Computed values

a-InGaZnO (In:Ga:Zn = 4:1:1), O atom (bonded to 2 In and 1 Ga; 3.23 Å from the defect) at interstitial H (charge -1; as a hydroxyl; nearest metals In at 2.5 Å, Zn at 2.6 Å, In at 2.7 Å, In at 2.7 Å and In at 3.0 Å) | LAK on r2SCAN geometries (remark: such values missed their lab check; a learned potential made the glass; it may ionize in a larger cell; metals trap two of the electrons, and in HSE06 such forms are almost never as stable as charge +1) | oxygen-17 quadrupolar coupling C_Q 3.16 MHz
otherwise hydrogen-terminated Si(110) surface, reaction GeH3CH3(g) → GeH2CH3* + H* (dissociative adsorption) at two bonded surface atoms (bare Si and bare Si), 1.25 nm² simulation cell | transition-state theory on HSE06-D3(BJ)//r2SCAN+rVV10 with a ωB97M-V cluster correction (remark: r2SCAN+rVV10 missed its lab check on barriers) | log k (base 10, s⁻¹) referenced to the adsorbed state, T = 800 °C 10.1 | log k (base 10, s⁻¹) referenced to the adsorbed state, T = 1000 °C 10.4